DFT results

According to PET-OMat-S (machine-learned potential), ordered InAs$_{0.25}$Sb$_{0.75}$ [I$\bar{4}$2m] has a Voigt–Reuss–Hill shear modulus of 18.81 GPa, an E$_{VRH}$ of 48.40 GPa, an elastic tensor component C$_{11}$ of 53.76 GPa, an elastic tensor component C$_{12}$ of 30.20 GPa, an elastic tensor component C$_{13}$ of 29.96 GPa and an elastic tensor component C$_{33}$ of 52.36 GPa. According to mBEEF, GaRuMg [Cmcm] has a calculated electronic band gap of 0.00 eV.